First-principles data

The reaction Si(nPr)Cl3 → Si(nPr)Cl2* + Cl* (Si(nPr)Cl3 = trichloro(propyl)silane) on a-HfO2 (6.7 OH/nm²) (10 Pa gas pressure, 1.19 nm² cell) was studied in transition-state theory on HSE06-D3(BJ)//r2SCAN+rVV10 (remark: r2SCAN+rVV10 missed its lab check on sticking probabilities; a lower path may exist; includes a rearrangement of the surface; one patch of a glass that a learned potential made; other bonds change too; with estimated vibrations), where its log10 of the first-order rate constant for reaction of the adsorbed species, in s⁻¹, at 250 °C equals 8.0.
The reaction MoCl5 → MoCl4* + Cl* at a full inhibitor layer of pinacolborane (bound by HBpin + H* → BC6H12O2* + H2; 2.7 per nm²), less one molecule per cell, on amorphous Al2O3 with 7.2 OH per nm² (1.11 nm² cell, gas at 10 Pa) was studied in transition-state theory on HSE06-D3(BJ)//r2SCAN+rVV10 (remark: not checked against measurements; from a constrained structure, not a true saddle; one patch of a glass that a learned potential made; the slab has a lower form; with estimated vibrations), where its log10 of the first-order rate constant for reaction of the adsorbed species, in s⁻¹, at 400 °C equals 6.1.